According to r2SCAN+rVV10, a free-standing (112) slab of tetragonal (P42/nmc) HfO₂ with 8 cation layers (indexing cell 3.6 Å × 3.6 Å × 5.2 Å, NH₃ uptake of 1 per 36 Å² per side) (remark: not checked against measurements; it may have no barrier to the lower form; sensitive to the arrangement of H; only metastable) has a mean cation Bader charge in cation layer 7 (counted from the face with the higher vacuum level) of 2.65 e and a mean cation Bader charge in cation layer 8 (counted from the face with the higher vacuum level) of 2.61 e.